{"compound": "Si (silicon)", "system": "Ag_Si defect, charge -2, spin 1/2, about C1 symmetry, nucleus: Si with 3 Si at 2.32 to 2.36 Å and 1 Ag at 2.44 Å, with the most spin", "method": "DD-PBE0 on HSE06 geometries", "remark": "the isotropic part lacks core polarization", "isotropic part of the ²⁹Si hyperfine tensor [MHz]": -171, "²⁹Si anisotropic hyperfine parameter b (with A∥ = a + 2b) [MHz]": -26.9}
{"compound": "alpha-quartz silica", "space_group": "P3221", "system": "C_i defect, charge -1, spin 1/2, about C1 symmetry, nucleus: Si with 3 O at 1.62 to 1.63 Å and 1 C at 1.81 Å, 1.81 Å from the atom with the most spin, mean of 2 alike", "method": "PBEsol on HSE06 geometries", "remark": "the isotropic part lacks core polarization", "isotropic part of the ²⁹Si hyperfine tensor [MHz]": 35.0, "²⁹Si anisotropic hyperfine parameter b (with A∥ = a + 2b) [MHz]": -3.18}
{"compound": "4H-silicon carbide", "space_group": "P63mc", "system": "Cl_C-H_i complex, 4H polytype, charge +1, spin 1/2, on the quasi-cubic site of C, about C1 symmetry, nucleus: Si with 4 C at 1.88 to 1.89 Å, 4.88 Å from the atom with the most spin", "method": "PBEsol on HSE06 geometries", "remark": "the isotropic part lacks core polarization", "isotropic part of the ²⁹Si hyperfine tensor [MHz]": -35.5, "²⁹Si anisotropic hyperfine parameter b (with A∥ = a + 2b) [MHz]": -0.94}
{"compound": "beta-silicon nitride", "system": "Y_Si defect, charge 0, spin 1/2, about Cs symmetry, nucleus: Si with 4 N at 1.65 to 1.78 Å, 3.72 Å from the atom with the most spin, mean of 2 alike", "method": "PBEsol on HSE06 geometries", "remark": "the isotropic part lacks core polarization", "isotropic part of the ²⁹Si hyperfine tensor [MHz]": 3.34, "²⁹Si anisotropic hyperfine parameter b (with A∥ = a + 2b) [MHz]": -0.15}